Computed values

Calculations on NbSTe [Cm] (at 6 GPa) with DFT-r2SCAN (remark: doubtful: the average over energy may be far from the value at the Fermi level itself, and can even change the other way) yield a density of states within about 0.4 eV of the Fermi energy of 0.609 states/eV per atom.

Calculations on ZnNi2Br6 [P-31m] with GW (G0W0@HSE06) yield a calculated band-gap energy of 5.16 eV.

With DFT-PBEsol, we obtain for Ga2AlAs3 [I-4m2] (biaxial ε∥ = -2.4%, (001) plane) a strain energy per atom of 9.862 meV per atom and a ⟨σ∥⟩ (tension positive) of -2.929 GPa.

With DSH, we obtain for C18H12Br4 [P-1] (remark: doubtful: the k-mesh, or the interpolation on it, may be too coarse) a calculated band-gap energy of 2.43 eV.

Calculations on CdZn5S5Se [P3m1] with PET-OMAD-S (machine-learned potential) yield a lowest optical phonon frequency at Γ (imaginary shown as negative) of 33.20 cm^-1.

With PET-MAD-S 1.6+D3(BJ) (machine-learned potential), we obtain for CsClF6 [R-3] a single-crystal elastic constant C44 of 2.49 GPa and a Poisson's ratio (Voigt–Reuss–Hill average) of 0.331.

With DFT-r2SCAN, we obtain for Al2TeS [P4/mmm] a length of lattice vector a of 3.937 angstrom, a c lattice constant of 5.535 angstrom, a mass density of 4.134 g/cm3 and a nearest-neighbor distance averaged over all atoms of 2.768 angstrom.

With WC, we obtain for MnCo2Al5 [I4/mmm] a calculated band-gap energy of 0.00 eV.